Task: estimate the one-shot HSE06 on r2SCAN+rVV10 orbitals and geometries result for an unsupported 6-cation-layer (100) slab cleaved from ferroelectric o-ZrO$_{2}$ (Pca21) (polar axis along [001], (2×1) surface cell, no adsorbates) (remark: not checked against measurements; the k-mesh can miss a band edge).
Answer: depth of the bulk conduction band minimum below the mean vacuum level of the two faces 2.92 eV

Task: estimate the r2SCAN+rVV10 result for a free-standing (100) film of 6 cation layers cut from non-polar orthorhombic (Pbcn) HfO2 (indexed on a 4.9 × 5.7 × 5.2 Å cell, with 1 × (O replaced by NH) on each face per 30 Å² cell) (remark: not checked against measurements; sensitive to the arrangement of H; the k-mesh can miss a band edge).
Answer: depth of the bulk conduction band minimum below the mean vacuum level of the two faces 1.54 eV

Task: estimate the r2SCAN+rVV10 result for a free-standing (101) film of 12 cation layers cut from non-polar orthorhombic (Pbcn) Hf0.5Zr0.5O2 (indexed on a 4.9 × 5.7 × 5.2 Å cell, Hf and Zr in alternate planes, bare) (remark: not checked against measurements; the k-mesh can miss a band edge).
Answer: electron affinity (EA) from the bulk conduction band minimum, higher-vacuum-level face 2.20 eV and electron affinity measured from the bulk E$_{C}$ to the lower of the two surface vacuum levels 2.13 eV

Q: What does r2SCAN+rVV10 give for a freestanding (001)-oriented rutile SnO$_{2}$ (P42/mnm) film 3 cation layers thick (clean surface) (remark: not checked against measurements; the k-mesh can miss a band edge)?
A: The depth of the bulk conduction band minimum below the mean vacuum level of the two faces is 5.14 eV.

Q: What does one-shot HSE06 on r2SCAN+rVV10 orbitals and geometries give for the 2-cation-layer brookite TiO$_{2}$(111) slab in vacuum (indexed with a = 9.2 Å, b = 5.4 Å, c = 5.1 Å, no adsorbates) (remark: not checked against measurements; one-shot gaps come out too wide in this compound; the k-mesh can miss a band edge)?
A: The electron affinity (EA) from the bulk conduction band minimum, higher-vacuum-level face is 3.86 eV and the electron affinity measured from the bulk E$_{C}$ to the lower of the two surface vacuum levels is 3.75 eV.

Q: What does one-shot HSE06 on r2SCAN+rVV10 orbitals and geometries give for a free-standing rock-salt (Fm-3m) AlN(100) slab with 9 cation layers (clean surface) (remark: not checked against measurements; the k-mesh can miss a band edge)?
A: The depth of the bulk conduction band minimum below the mean vacuum level of the two faces is -0.58 eV.

Task: estimate the r2SCAN+rVV10 result for an isolated Al$_{2}$O$_{3}$(010) slab of 12 cation layers built from the θ phase (C2/m) (indexed with a = 11.8 Å, b = 2.9 Å, c = 5.6 Å, no adsorbates) (remark: not checked against measurements; the k-mesh can miss a band edge).
Answer: electron affinity (EA) from the bulk conduction band minimum, higher-vacuum-level face 2.10 eV and electron affinity measured from the bulk E$_{C}$ to the lower of the two surface vacuum levels 1.96 eV

Q: What does one-shot HSE06 on r2SCAN+rVV10 orbitals and geometries give for free-standing wz-ZnO(11-20) (bulk space group P6_3mc, thickness of 5 cation layers) (clean surface) (remark: not checked against measurements; the k-mesh can miss a band edge)?
A: The depth of the bulk conduction band minimum below the mean vacuum level of the two faces is 4.79 eV.

Q: What does one-shot HSE06 on r2SCAN+rVV10 orbitals and geometries give for an unsupported (0001) slab of corundum-type α-Ga$_{2}$O$_{3}$ (space group R-3c) containing 5 cation layers (indexed with a = 5.0 Å, b = 5.0 Å, c = 13.4 Å, no adsorbates) (remark: not checked against measurements; the k-mesh can miss a band edge)?
A: The depth of the bulk conduction band minimum below the mean vacuum level of the two faces is 3.44 eV.

Q: What does r2SCAN+rVV10 give for a free-standing (0001) film of 5 cation layers cut from layered hexagonal (P63/mmc) GaN (indexed on a 3.3 × 3.3 × 4.7 Å cell, bare) (remark: not checked against measurements; the k-mesh can miss a band edge)?
A: The depth of the bulk conduction band minimum below the mean vacuum level of the two faces is 3.15 eV.

Task: estimate the one-shot HSE06 on r2SCAN+rVV10 orbitals and geometries result for a free-standing (110)-cut slab of CaF₂-type CeO$_{2}$ (Fm-3m) containing 4 cation planes (clean surface) (remark: not checked against measurements; one-shot gaps come out too wide in this compound; the k-mesh can miss a band edge).
Answer: E$_{ea}$ averaged over the two sides 1.61 eV and calculated electronic band gap (counting any surface states) 4.18 eV